Crystal	Symmetry	System	Functional	Remark	Result
pristine (010) facet of Pnma NiSi (smallest lattice constant b)	-	surface Ni atom (bonded to 6 Si, and to Ru of the adsorbate; 1.2 Å below the adsorbate-free surface's top heavy atom) beside intact adsorbed RuO4, coverage 0.89 per nm²	PBEsol ΔSCF on r2SCAN+rVV10 geometries	its lab check passed, but had no case like this; the thin slab distorts; the surface is metastable, as it has a lower form; partly dissociated, with a bond stretched by over 18%; its calibration, in a metal, may not carry over; at best metastable, as a reacted form is lower	Ni 2p3/2 BE (vs. EF, one-point calibration to experiment) 853.16 eV
Ir(hfac)(CO) adsorbed on Ir(211)	-	hfac: hexafluoroacetylacetonate	RPBE//rev-vdW-DF2	the same calculation in rev-vdW-DF2 missed its lab check	formation energy relative to Ir(s), CH₄(g), H₂O(g), HF(g) and H₂(g) 12.56 eV
breaking of the Si-C bond in a cluster model of SiC or SiCO, Si(OH)₃-CH₂SiH₃, through acid hydrolysis with H₃O⁺ in water	-	1 further explicit water, etchant at 1 mol/L, dissociative path	ωB97M-V/C-PCM//B3LYP-D4	this method missed its lab check; no saddle was found, so a constrained structure stands in for it; with so few waters the separated reactants lie too high, so the etchant seems too reactive	Gibbs energy of the second transition state relative to the separated reactants (Si-C breaks, 25 °C) 128.0 kJ/mol; G(TS3, Si-O forming) − G(separated reactants) at 25 °C 98.3 kJ mol⁻¹
clean TiN(100) surface	-	bis(ethylcyclopentadienyl)ruthenium adsorbed on a full inhibitor layer of pyridine (bound by pyridine → C5H4N* + ½ H2; 4.5 per nm²), less one molecule per cell,, 1.78 nm² cell	optB88-vdW//r2SCAN+rVV10	not checked against measurements; its electronic state is in doubt	adsorption energy for molecular (undissociated) adsorption, negative if favorable -0.82 eV
the reaction MoH2Cp2* → MoHCp2* + H* on Mo(110) precovered with 11.4 O per nm²	-	1.75 nm² cell	harmonic transition-state theory on rev-vdW-DF2	this method missed its lab check on clean surfaces' barriers; the layer has a lower arrangement that the search missed; the barrier may be far too high, as the path may not begin at the reactant's lowest pose; the layer rearranges into a higher form than its reference, and a lower one may exist; a lower path, on which other bonds change too, may exist; may be too fast, as any rise to the separated fragments isn't counted	log10 of the rate constant of the forward reaction in s⁻¹ at 200 °C -4.8; log10 of the rate constant of the forward reaction in s⁻¹ at 300 °C -1.6; log10 of the rate constant of the forward reaction in s⁻¹ at 400 °C 0.7; log₁₀ of the reaction probability per gas-surface collision at 300 °C, without blocking by the layer -3.6
clean InN(0001)-(2×2) with In adatoms	-	reaction H2(g) → H* + H* (dissociative adsorption; H goes to the In adatom and H to the In rest atom) at an adatom and the nearest rest atom (bare In and bare In), 1.30 nm² cell	r2SCAN+rVV10	this method missed its lab check on barriers; the path was followed in a higher electronic state	activation energy from the adsorbed state 0.58 eV; ΔE‡ measured from the infinitely separated reactants 0.45 eV; reverse reaction barrier 1.17 eV; overall barrier height, largest energy difference between any state and a later, higher one 0.58 eV
gas-phase ion-pair formation e⁻ + SnH2Ph → SnHPh⁺ + H⁻ + e⁻	-	-	r2SCAN-D4//ωB97X-D3(BJ)	not checked against measurements	thermodynamic energy threshold E_thr at 0 K 9.03 eV
V_Si point defect in a suspended MoSi₂N₄ monolayer	-	-	r2SCAN+rVV10	not checked against measurements	formation energy when neutral (from diamond-structure Si) 9.91 eV
diamond cubic Si	Fd3̄m	pair made of the H interstitial and substitutional Pt, charge -1, C1 but nearly Cs symmetry, atom: the defect's H, with 1 Pt as neighbours	r2SCAN	the ground state's spin is unsure	highest single-atom vibrational wavenumber with all other atoms frozen 2006 1/cm; second-highest vibrational wavenumber from the single-atom partial Hessian (all other atoms frozen) 610 1/cm; lowest vibrational wavenumber from the single-atom partial Hessian (all other atoms frozen) 555 1/cm
amorphous SiO₂ surface bearing 4.1 OH groups per nm²	-	HfCl4 adsorbed on a full inhibitor layer of CF3COOH (bound by CF3COOH + OH* → C2O2F3* + H2O; 3.4 per nm²), less one molecule per cell,, 1.45 nm² cell	transition-state theory on optB88-vdW//r2SCAN+rVV10	not checked against measurements; one patch of a glass that a learned potential made; the slab has a lower form; with estimated vibrations	Arrhenius activation energy for molecular desorption (250 °C) 0.90 eV; log10 of the rate constant for non-dissociative desorption in s⁻¹ at 150 °C 7.1; log10 of the rate constant for non-dissociative desorption in s⁻¹ at 250 °C 9.1; log10 of the rate constant for non-dissociative desorption in s⁻¹ at 350 °C 10.5
BCl3 adsorbed on hydroxylated rutile SnO2(110), with 4.7 terminal OH and 4.7 bridging OH per nm²	-	coverage 0.78 per nm², intact	r2SCAN+rVV10	not checked against measurements; depends on the slab's thickness	energy of adsorption, negative when adsorption is favorable -1.31 eV
gas-phase formation of MoO₂(HCOO)Br and HBr from MoO₂Br₂ and HCOOH by protonolysis	-	-	CCSD(T)//ωB97X-D3(BJ)	the same calculation in ωB97M-V missed its lab check on activation energies; its basis overbinds saddles with such heavy atoms, so the barrier is probably too low	298 K activation enthalpy for the singlet channel measured from the separated-reactant asymptote 35.0 kJ mol⁻¹
dissociation of adsorbed CH₃CH₂CHC into CH₃CHCHC* and H* on Si-terminated CoSi₂(111)	-	-	harmonic transition-state theory on optB88-vdW//rev-vdW-DF2	the same calculation in rev-vdW-DF2 missed its lab check on barriers	log10 of the rate constant of the forward reaction in s⁻¹ at 200 °C 3.1; log10 of the rate constant of the forward reaction in s⁻¹ at 300 °C 4.8; log10 of the rate constant of the forward reaction in s⁻¹ at 400 °C 5.9; log10 of the backward rate constant in site⁻¹ s⁻¹ at 300 °C and unit coverages 5.6
interstitial Ge in a-SiN:H with 20 at.% H	-	charge 0, mean over cells	r2SCAN+rVV10 on r2SCAN geometries	not checked against measurements; the glass is a bond-switching model; a lower path may be missing; the guest binds to a flaw of the glass in some cells	migration barrier over 10 Å from the lowest-energy site 2.93 eV
otherwise clean Si(111)-2×2 with adatoms	-	reaction Cl* + H* → HCl(g) (recombinative desorption) at an adatom and the nearest rest atom (Ge-Cl and Ge-H), 1.54 nm² cell	HSE06-D3(BJ)//r2SCAN+rVV10	not checked against measurements	net reaction energy to the desorbed, separated products 1.71 eV
Sn interstitial in carbon-doped oxide (SiCOH) with CH3:Si = 2:3	-	Fermi level at mid-gap	PBEsol on r2SCAN geometries	not checked against measurements; the glass is a bond-switching model; a higher charge may be more stable; no lower charge was tried	most stable charge state 0.00 e
amorphous phase of In-Ga-Zn-O with 1:3:6 cation stoichiometry	-	O atom (neighbours Ga at 1.92 Å (which has 4 O), Zn at 2.02 Å (4 O), Zn at 2.02 Å (4 O), Zn at 2.11 Å (4 O); 2.99 Å from the defect) at interstitial H (charge -1; as H on metal; nearest metals Zn at 1.6 Å, Zn at 1.7 Å, Ga at 2.3 Å, Zn at 2.9 Å and Zn at 3.0 Å)	r2SCAN ΔSCF	not checked against measurements; a learned potential made the glass; usually not the lowest form at this charge; without the cell's charged background, about 0.2 eV higher per unit of positive charge	O 1s core-level binding energy shift relative to the O average in the defect-free film 0.25 eV
monoclinic HfO₂	P2₁/c	pair made of the O vacancy and substitutional In on the Hf site, charge -2, spin 1/2, on the O site with 3 Hf at a mean 2.08 Å, about C1 symmetry, nucleus: Hf with 7 O at 2.04 to 2.26 Å, 3.57 Å from the atom with the most spin	HSE06	hardly checked against measurements for such a metal; the orbital term is left out, and may be large; the isotropic part lacks core polarization	¹⁷⁷Hf principal hyperfine coupling constant (smallest in magnitude) 9.50 MHz; ¹⁷⁷Hf HFC principal value Aii (second largest in magnitude) 10.5 MHz; hafnium-177 hyperfine interaction tensor eigenvalue farthest from zero 10.6 MHz
Rh	Fm-3m	in tension along [210], other stresses relaxed	r2SCAN	-	Young's modulus E in the linear elastic regime 389 GPa
aqueous cleavage of the Si-O bond of Si(CH(CH3)2)(OH)2-OSiH3 (a cluster model of a low-k film or a silane's monolayer) by acid hydrolysis with H3O⁺	-	3 further explicit waters, etchant at 1 mol/L, associative path	LC-ωPBE-D3(BJ)/SMD//B3LYP-D4	this method missed its lab check; in ωB97M-V/SMD it lies below a neighboring minimum, so is no barrier from that side; probably too high, as the hydronium must stay beside the bond	ΔG‡(TS1) relative to separated reactants (Si–O formation + 2 H transfers, 25 °C) 95.5 kJ mol⁻¹; Gibbs free energy ΔG at 25 °C of the second transition state, in which the Si–O bond breaks and H is transferred, referenced to infinitely separated reactants 93.1 kJ mol⁻¹
non-crystalline In-Zn oxide of metal composition In:Zn = 1:3	-	Zn atom (bonded to 4 O; 3.55 Å from the defect) at an O vacancy holding one H (charge +1; as H on metal; the missing O was bonded to 1 In and 3 Zn; nearest metals Zn at 1.9 Å, Zn at 2.0 Å, In at 2.3 Å, Zn at 2.4 Å and Zn at 3.1 Å)	r2SCAN	such values missed their lab check; a learned potential made the glass; the sign means little, as η is near 1	zinc-67 quadrupolar coupling C_Q -21.7 MHz; η (EFG) 0.90
(0001)-oriented HCP Ti/HCP Ru heterostructure	-	the lowest in energy of 3 small samples, listed from the bottom up, matched at 13:16 surface cells, strained by up to 1.1%, each crystal's close-packed rows turned from the last one's by 14°, with about 50% of the atoms exchanged at random between the two interfacial planes	r2SCAN	the mixing is imposed, and needn't be stable	shortest Ti–Ru distance across the interface between the lower Ti and upper Ru slabs 2.37 Å
gaseous TiCpF2	-	name: (cyclopentadienyl)difluorotitanium	ωB97M-V//ωB97X-D3(BJ)	not checked against measurements	vertical ionization energy 7.98 eV; ionization energy (adiabatic) 7.84 eV
Al	Fm3̄m	W_Al-O_i pair, 108-site supercell, 4.31 Å apart, sharing 1 host neighbour, O beside 4 Al	RPBE on rescaled r2SCAN geometries	not checked against measurements; takes r2SCAN's k-mesh correction, which is too large for this functional; may not be converged with the k-mesh	pair binding energy (positive when binding is favorable) 0.085 eV